Calculated properties

With r2SCAN, we obtain for CaSc2MgZn4 in #166 an Im ε_inter at ħω = 0.5 eV of 64, an Im ε_inter at ħω = 0.75 eV of 36, an Im ε_inter at ħω = 1 eV of 21, an Im ε_inter at ħω = 1.25 eV of 15, an Im ε_inter at ħω = 1.5 eV of 14 and an Im ε_inter at ħω = 2 eV of 15.
With r2SCAN, we obtain for Ti5N2 in #15 an Im ε_inter at ħω = 3 eV of 14 and an Im ε_inter at ħω = 5 eV of 7.4.
Calculations on Ca2Mg3Zn3Ge3 in P-62m with r2SCAN yield an Im ε_inter at ħω = 3 eV of 20 and an Im ε_inter at ħω = 5 eV of 5.8.
With r2SCAN, we obtain for Ac3Al4Sn2 in #12 an Im ε_inter at ħω = 3 eV of 16 and an Im ε_inter at ħω = 5 eV of 6.4.
With r2SCAN, we obtain for Mg5Sb4 in #64 an Im ε_inter at ħω = 0.5 eV of 17, an Im ε_inter at ħω = 0.75 eV of 13, an Im ε_inter at ħω = 1 eV of 11, an Im ε_inter at ħω = 1.25 eV of 10, an Im ε_inter at ħω = 1.5 eV of 13 and an Im ε_inter at ħω = 2 eV of 18.
With r2SCAN, we obtain for ScCo2Al in P4/mmm an Im ε_inter at ħω = 0.5 eV of 22, an Im ε_inter at ħω = 0.75 eV of 23, an Im ε_inter at ħω = 1 eV of 17, an Im ε_inter at ħω = 1.25 eV of 15, an Im ε_inter at ħω = 1.5 eV of 16 and an Im ε_inter at ħω = 2 eV of 23.
With r2SCAN+rVV10, we obtain for Ac3As2Se in #71 an Im ε_inter at ħω = 3 eV of 4.7 and an Im ε_inter at ħω = 5 eV of 8.8.
With r2SCAN, we obtain for Mg12Ga6Al in #148 an Im ε_inter at ħω = 0.5 eV of 214, an Im ε_inter at ħω = 0.75 eV of 117, an Im ε_inter at ħω = 1 eV of 86, an Im ε_inter at ħω = 1.25 eV of 60, an Im ε_inter at ħω = 1.5 eV of 45 and an Im ε_inter at ħω = 2 eV of 21.